First-principles data

[r²SCAN with half a core hole] amorphous InGaZnO4, O atom (neighbours Ga at 1.91 Å (which has 5 O), In at 2.11 Å (5 O), In at 2.15 Å (6 O); 2.41 Å from the defect) at an O vacancy (charge 0; the missing O was bonded to 1 In and 3 Ga; nearest metals Ga at 1.8 Å, Ga at 2.3 Å, Ga at 2.3 Å, In at 2.4 Å and Ga at 3.6 Å), broadened by 1 eV, energy scale aligned to the experimental peak of ZnO (remark: such values missed their lab check; a learned potential made the glass; it may ionize in a larger cell): oxygen K-edge photoabsorption onset (defined by σ reaching 0.25 Mb) = 531.20 eV, center of gravity of the O K-edge absorption from 528 to 548 eV = 538.48 eV, 1st peak energy in O K-XANES (of 5 peaks) = 533.4 eV, O K-edge NEXAFS peak energy (2nd peak out of 5) = 535.7 eV, O K-edge absorption peak energy (3rd of 5 peaks) = 538.3 eV, E_peak (O K-edge XAS, peak 4 of 5) = 540.9 eV